| Compound | System | Theory | Remark | Result |
|---|---|---|---|---|
| gas-phase reaction TiBr(OMe)3 → TiBr(OMe)2 + OMe | - | CCSD(T)//PBE0-D3(BJ) | not checked against measurements | BDE_298 401.3 kJ mol⁻¹ |
| gas-phase reaction CBr → C + Br | - | ωB97M(2)//PBE0-D3(BJ) | - | BDE_298 323.0 kJ mol⁻¹ |
| gas-phase reaction InH3(NHMe2) → InH3 + HNMe2 | - | ωB97M(2)//PBE0-D3(BJ) | this method missed its lab check | BDE_298 92.3 kJ mol⁻¹ |
| the gas-phase reaction Zr(OMe)4(PH3) → Zr(OMe)4 + PH3 | - | PBE0-D3(BJ) | not checked against measurements | BDE_298 13.6 kJ mol⁻¹; ΔrS(298 K, 1 bar) 108 J/(mol K) |
| gas-phase reaction Cu(dmap)2 → Cu(dmap) + dmap | dmap: 1-dimethylamino-2-propoxo | ωB97M-V//PBE0-D3(BJ) | not checked against measurements | BDE_298 357.7 kJ mol⁻¹; ΔG_rxn at 298 K and 1 bar 291 kJ mol⁻¹; ΔG_rxn at 500 K and 1 bar 244 kJ mol⁻¹; ΔG_rxn at 700 K and 1 bar 197 kJ mol⁻¹ |
| the gas-phase reaction Mo(PF3)5 → Mo(PF3)4 + PF3 | - | PBE0-D3(BJ) | this method missed its lab check | BDE_298 169.7 kJ mol⁻¹; ΔrS(298 K, 1 bar) 160 J/(mol K) |
| gas-phase reaction In(OEt)3 → In(OEt)2 + OEt | - | r²SCAN-D4//PBE0-D3(BJ) | not checked against measurements | BDE_298 256.5 kJ mol⁻¹ |
| gas-phase reaction SnH3Et → SnH2Et + H | - | ωB97M(2)//PBE0-D3(BJ) | - | BDE_298 319.6 kJ mol⁻¹ |
| gas-phase reaction AlMe3(NH3) → AlMe3 + NH3 | - | PBE0-D3(BJ) | this method missed its lab check | BDE_298 98.3 kJ mol⁻¹; ΔrS(298 K, 1 bar) 147 J/(mol K) |
| gas-phase reaction NbOF3 → NbOF2 + F | - | PBE0-D3(BJ) | not checked against measurements | BDE_298 593.6 kJ mol⁻¹; ΔrS(298 K, 1 bar) 155 J/(mol K) |
| gas-phase reaction Pd(C5Me5)2 → Pd(C5Me5) + C5Me5 | - | ωB97M(2)//PBE0-D3(BJ) | not checked against measurements; far from the other functionals; a ground state's spin is unsure | BDE_298 301.9 kJ mol⁻¹ |
| gas-phase reaction InBr3(PH3) → InBr3 + PH3 | - | r²SCAN-D4//PBE0-D3(BJ) | this method missed its lab check | BDE_298 62.5 kJ mol⁻¹ |
| the gas-phase reaction InCl(NMe2)2 → In(NMe2)2 + Cl | - | PBE0-D3(BJ) | not checked against measurements; a structure keeps a stray imaginary mode | BDE_298 380.8 kJ mol⁻¹; ΔrS(298 K, 1 bar) 128 J/(mol K) |
| gas-phase reaction SnMe3(SMe) → SnMe3 + SMe | - | CCSD(T)//PBE0-D3(BJ) | not checked against measurements | BDE_298 300.9 kJ mol⁻¹ |
| gas-phase reaction InBr3(SMe2) → InBr3 + Me2S | - | r²SCAN-D4//PBE0-D3(BJ) | this method missed its lab check | BDE_298 105.2 kJ mol⁻¹ |
| gas-phase reaction Sn(SiH3)4 → Sn(SiH3)3 + SiH3 | - | ωB97M(2)//PBE0-D3(BJ) | - | BDE_298 271.2 kJ mol⁻¹ |
| gas-phase reaction LaCl3(AsH3) → LaCl3 + AsH3 | - | ωB97M-V//PBE0-D3(BJ) | not checked against measurements | BDE_298 53.7 kJ mol⁻¹; ΔG_rxn at 298 K and 1 bar 13 kJ mol⁻¹; ΔG_rxn at 500 K and 1 bar -16 kJ mol⁻¹; ΔG_rxn at 700 K and 1 bar -46 kJ mol⁻¹ |
| gas-phase reaction Ru(CO)4(N2) → Ru(CO)4 + N2 | - | ωB97M-V//PBE0-D3(BJ) | this method missed its lab check | BDE_298 30.1 kJ mol⁻¹; ΔG_rxn at 298 K and 1 bar -14 kJ mol⁻¹; ΔG_rxn at 500 K and 1 bar -45 kJ mol⁻¹; ΔG_rxn at 700 K and 1 bar -75 kJ mol⁻¹ |
| gas-phase reaction ZnMe → Zn + Me | - | r²SCAN-D4//PBE0-D3(BJ) | - | BDE_298 74.1 kJ mol⁻¹ |
| gas-phase reaction AlEt3(py) → AlEt3 + pyridine | py: pyridine | PBE0-D3(BJ) | this method missed its lab check | BDE_298 113.7 kJ mol⁻¹; ΔrS(298 K, 1 bar) 166 J/(mol K) |
| gas-phase reaction W(CO)5(OH2) → W(CO)4(OH2) + CO | - | r²SCAN-D4//PBE0-D3(BJ) | this method missed its lab check | BDE_298 176.7 kJ mol⁻¹ |
| gas-phase reaction GeHI3 → GeHI2 + I | - | CCSD(T)//PBE0-D3(BJ) | - | BDE_298 246.6 kJ mol⁻¹ |
| the gas-phase reaction Ga(CH2SiMe3)Cl2 → GaCl2 + CH2SiMe3 | - | ωB97M-V//PBE0-D3(BJ) | not checked against measurements | BDE_298 322.3 kJ mol⁻¹; ΔG_rxn at 298 K and 1 bar 267 kJ mol⁻¹; ΔG_rxn at 500 K and 1 bar 226 kJ mol⁻¹; ΔG_rxn at 700 K and 1 bar 187 kJ mol⁻¹ |
| the gas-phase reaction RuO3 → RuO2 + O | - | r²SCAN-D4//PBE0-D3(BJ) | not checked against measurements | BDE_298 480.6 kJ mol⁻¹ |
| gas-phase reaction AlH2(OH) → AlH(OH) + H | - | ωB97M(2)//PBE0-D3(BJ) | not checked against measurements | BDE_298 354.8 kJ mol⁻¹ |
| gas-phase reaction SnBr2 → SnBr + Br | - | r²SCAN-D4//PBE0-D3(BJ) | spin-orbit coupling is treated only roughly | BDE_298 328.3 kJ mol⁻¹ |
| the gas-phase reaction ZnCl2(SMe2) → ZnCl2 + Me2S | - | PBE0-D3(BJ) | not checked against measurements | BDE_298 76.2 kJ mol⁻¹; ΔrS(298 K, 1 bar) 126 J/(mol K) |
| the gas-phase reaction ZrF4(CO) → ZrF4 + CO | - | r²SCAN-D4//PBE0-D3(BJ) | not checked against measurements | BDE_298 27.3 kJ mol⁻¹ |
| gas-phase reaction SO2Cl2 → SOCl2 + O | - | CCSD(T)//PBE0-D3(BJ) | not checked against measurements | BDE_298 386.0 kJ mol⁻¹ |
| the gas-phase reaction GaMe2(OiPr) → GaMe2 + OiPr | - | ωB97M-V//PBE0-D3(BJ) | not checked against measurements | BDE_298 401.0 kJ mol⁻¹; ΔG_rxn at 298 K and 1 bar 349 kJ mol⁻¹; ΔG_rxn at 500 K and 1 bar 311 kJ mol⁻¹; ΔG_rxn at 700 K and 1 bar 273 kJ mol⁻¹ |
| gas-phase reaction ZnH(vinyl) → ZnH + vinyl | - | ωB97M-V//PBE0-D3(BJ) | not checked against measurements | BDE_298 339.6 kJ mol⁻¹; ΔG_rxn at 298 K and 1 bar 294 kJ mol⁻¹; ΔG_rxn at 500 K and 1 bar 263 kJ mol⁻¹; ΔG_rxn at 700 K and 1 bar 233 kJ mol⁻¹ |
| the gas-phase reaction TaO(OMe)3 → TaO(OMe)2 + OMe | - | r²SCAN-D4//PBE0-D3(BJ) | not checked against measurements | BDE_298 459.4 kJ mol⁻¹ |